DFT results

When B4Al3NP6 in R3m, no. 160 is calculated with SevenNet-0 (machine-learned potential), the V/N is 13.8 Å³/atom.